Y2RuCo (space group P4/mmm), Ni substituting for Ru, 1 in 8 by DFT-PBEsol → electronic density of states near the Fermi level (within about 0.4 eV) 0.737 states/eV per atom
orthorhombic Bi1 La4 N1 P2 (space group Cmcm), neutral phosphorus monovacancy (VP), supercell of 32 atoms by DFT-HSE06 → electronic density of states near the Fermi level (within about 0.4 eV) 0.251 states/eV per atom
BaSrAu2Sn2 (space group Imm2) by DFT-PBEsol → electronic density of states near the Fermi level (within about 0.4 eV) 0.750 states/eV per atom
tetragonal Hf1 Mn2 Pt9 (space group P4/mmm), neutral platinum monovacancy (VPt) (site 4 of 4), supercell of 24 atoms by HISS → electronic density of states near the Fermi level (within about 0.4 eV) 0.376 states/eV per atom, spin polarisation near the Fermi level 3.84 %, total spin moment per cell 22.12 Bohr magnetons, maximum site-projected spin moment 4.477 Bohr magnetons
tetragonal Cu1 Ge2 Zr1 (space group P4/nmm) by DFT (LDA) → electronic density of states near the Fermi level (within about 0.4 eV) 0.386 states/eV per atom
Ni10Si2SeS3 (space group Amm2) by rev-vdW-DF2 → electronic density of states near the Fermi level (within about 0.4 eV) 0.583 states/eV per atom, alloy formation enthalpy from the I4/mmm parent compounds Ni₅SiSe₂ and Ni₅SiS₂ -0.588 meV per atom
cubic P1 Pd1 S1 (space group P2₁3), neutral palladium antisite on the sulfur site (PdS), supercell of 24 atoms by DFT (LDA) → electronic density of states near the Fermi level (within about 0.4 eV) 0.447 states/eV per atom
tetragonal Cu1 In1 (space group I4/m), neutral native indium interstitial (Inᵢ), supercell of 24 atoms by DFT-r2SCAN → electronic density of states near the Fermi level (within about 0.4 eV) 0.344 states/eV per atom
monoclinic Bi1 C4 Y8 (space group C2/m), neutral yttrium monovacancy (VY) (site 2 of 4), supercell of 26 atoms by r2SCAN+SOC → electronic density of states near the Fermi level (within about 0.4 eV) 0.584 states/eV per atom
HfNb11 (space group C2/m), neutral Hf-on-Nb antisite (site 2 of 5), 36-atom cell by r2SCAN+SOC → electronic density of states near the Fermi level (within about 0.4 eV) 1.339 states/eV per atom
B11 TiAu (space group P4/nmm), Ni substituting for Ti, 1 in 16 by DFT-HSE06 → electronic density of states near the Fermi level (within about 0.4 eV) 0.442 states/eV per atom
Rh2Ga2Ge (space group P-3m1), neutral H interstitial, 30-atom cell by DFT-r2SCAN → electronic density of states near the Fermi level (within about 0.4 eV) 0.409 states/eV per atom
trigonal Al2 Cu1 Ni3 Ti2 (space group P3m1), palladium-for-nickel substitution (PdNi) (next to 3 Al, 1 Cu, 3 Ni and 4 Ti), sublattice concentration 1/12 by GAM → electronic density of states near the Fermi level (within about 0.4 eV) 0.720 states/eV per atom
monoclinic As2 Ga1 In2 Sb1 (space group C2/m) by DFT-r2SCAN → electronic density of states near the Fermi level (within about 0.4 eV) 0.442 states/eV per atom
cubic Al4 Fe7 Ge6 (space group Im3̄m) by r2SCAN+rVV10 (remark: doubtful) → electronic density of states near the Fermi level (within about 0.4 eV) 0.413 states/eV per atom, spin polarisation near the Fermi level -54.43 %, maximum site-projected spin moment 2.010 Bohr magnetons
monoclinic Al4 Cu3 Pt2 (space group P2/m), zinc-for-copper substitution (ZnCu) (next to 5 Al, 2 Cu and 3 Pt), sublattice concentration 1/12 by DFT-HSE06 → electronic density of states near the Fermi level (within about 0.4 eV) 0.281 states/eV per atom
tetragonal Al3 Ir2 Mn1 (space group P4/mmm), mercury-for-aluminum substitution (HgAl) (8-fold site), sublattice concentration 1/12 by LDA+SOC → electronic density of states near the Fermi level (within about 0.4 eV) 0.449 states/eV per atom, total spin moment per cell 8.35 Bohr magnetons, maximum site-projected spin moment 2.084 Bohr magnetons, largest magnitude of the atomic orbital moment μL 0.057 Bohr magnetons
tetragonal Au3 Pd4 Ti1 (space group I4/mmm) by HSE03 → electronic density of states near the Fermi level (within about 0.4 eV) 0.411 states/eV per atom
D019 Ti3Sn (space group P63/mmc), Ag substituting for Sn, 16.7% Ag by HISS (remark: doubtful: the average over energy may be far from the value at the Fermi level itself, and can even change the other way) → electronic density of states near the Fermi level (within about 0.4 eV) 0.607 states/eV per atom
hexagonal Pt2 Te1 (space group P6₃/mmc), iodine-for-tellurium substitution (ITe), sublattice concentration 1/8 by WC → electronic density of states near the Fermi level (within about 0.4 eV) 0.486 states/eV per atom
orthorhombic Ca1 In1 Mg1 (space group Pnma), neutral calcium monovacancy (VCa), supercell of 24 atoms by DFT-PBEsol → electronic density of states near the Fermi level (within about 0.4 eV) 0.629 states/eV per atom
tetragonal C1 Co2 Ni1 Sc1 (space group P4/mmm), neutral carbon monovacancy (VC), supercell of 30 atoms by DFT-r2SCAN → electronic density of states near the Fermi level (within about 0.4 eV) 0.527 states/eV per atom
Pd2Au2Zn (space group Fmmm) by DFT-HSE06 → electronic density of states near the Fermi level (within about 0.4 eV) 0.215 states/eV per atom
Hf3Cr2FeAu3Si6 (space group F222) by SOGGA → electronic density of states near the Fermi level (within about 0.4 eV) 0.666 states/eV per atom, spin polarisation near the Fermi level -19.53 %, maximum site-projected spin moment 1.972 Bohr magnetons